Calculated properties

Compound, Symmetry, Method, Result
Ga2AlCrO6, No. 146, r²SCAN+U, rms thermal displacement of O atoms parallel to c at 298 K 0.066 Å; rms displacement of O perpendicular to c at 298 K 0.061 Å
In2GaAs3, No. 119, r²SCAN+rVV10, NN Ga–As separation 2.49 Å; NN In–As separation 2.61 Å